PtIn2 [Fm-3m], Ga substituting for In, 1 in 16 by HSE06 hybrid DFT -> average DOS within approximately ±0.4 eV of the Fermi level 0.365 states/eV per atom
S8TaV2W [P-6m2] by MS0 -> average DOS within approximately ±0.4 eV of the Fermi level 0.247 states/eV per atom, electron spin polarization in an energy window around E_F 2.25 %, max. atomic spin moment m_s 1.086 μ_B
Mo3V13 [Amm2], neutral Vac_Mo (next to 3 Mo and 11 V), 32-atom host supercell by SCAN+rVV10 -> average DOS within approximately ±0.4 eV of the Fermi level 1.295 states/eV per atom
Fe6Pt3PdNi2 [P4/mmm], Co substituting for Fe (site 1 of 3), 16.7% Co by DFT (PBEsol) -> average DOS within approximately ±0.4 eV of the Fermi level 0.903 states/eV per atom, electron spin polarization in an energy window around E_F -52.03 %, total magnetic moment per cell 18.43 μ_B, max. atomic spin moment m_s 2.885 μ_B
MoNbS8W2 [Pm] by DFT-LDA -> average DOS within approximately ±0.4 eV of the Fermi level 0.281 states/eV per atom
NbWMo2C2 [P21], neutral H interstitial, 24-atom cell by HSE06 hybrid DFT -> average DOS within approximately ±0.4 eV of the Fermi level 0.376 states/eV per atom
Ag5Au7 [C2/m] by HSE06 hybrid DFT (remark: doubtful) -> average DOS within approximately ±0.4 eV of the Fermi level 0.209 states/eV per atom
Pt5RhTa6 [Immm] by optB86b-vdW -> average DOS within approximately ±0.4 eV of the Fermi level 0.602 states/eV per atom
CrFe4Ir [F-43m], Co substituting for Ir, 1 in 4 by r2SCAN meta-GGA -> average DOS within approximately ±0.4 eV of the Fermi level 0.760 states/eV per atom, electron spin polarization in an energy window around E_F 36.67 %, total magnetic moment per cell 60.71 μ_B, max. atomic spin moment m_s 3.078 μ_B
V5W4 [P-3m1], Mo substituting for W (next to 8 V), 1 in 16 by DFT (PBEsol) -> average DOS within approximately ±0.4 eV of the Fermi level 0.969 states/eV per atom
ordered ScTe0.5Se0.5 [P63/mmc] by DFT-LDA -> average DOS within approximately ±0.4 eV of the Fermi level 0.484 states/eV per atom
Ga4SrY [I-4m2], Ba_Sr, site fraction 1/5 by HSE06 hybrid DFT -> average DOS within approximately ±0.4 eV of the Fermi level 0.454 states/eV per atom
W4Ag [I4/m], Cu substituting for Ag, 1 in 5 by BEEF-vdW -> average DOS within approximately ±0.4 eV of the Fermi level 0.813 states/eV per atom
AuLa2Rh3 [R-3m], neutral Rh_La, 24-atom host supercell by r²SCAN+SOC -> average DOS within approximately ±0.4 eV of the Fermi level 0.670 states/eV per atom
NiIn6 [P4/mmm], Cd substituting for In (site 3 of 3), 1 in 24 by HISS -> average DOS within approximately ±0.4 eV of the Fermi level 0.385 states/eV per atom
Sc3Cu3SiGe2 [P31m], Pt substituting for Cu, 1 in 9 by r²SCAN+SOC -> average DOS within approximately ±0.4 eV of the Fermi level 0.272 states/eV per atom